DFT results

HSE06 predicts that Al on Si's site next to Y on Zr's site in ZrSiO4 (space group I41/amd) (charge -1, spin 1/2, about Cs symmetry, nucleus: Y with 8 O at 2.18 to 2.41 Å, part of the defect, 2.3 Å from the atom with the most spin) (remark: the isotropic part lacks core polarization) has a ⁸⁹Y principal hyperfine coupling constant (smallest in magnitude) of 4.21 MHz, a ⁸⁹Y principal hyperfine coupling constant (intermediate in magnitude) of 4.39 MHz and a ⁸⁹Y HFC principal value (largest in magnitude) of 4.95 MHz.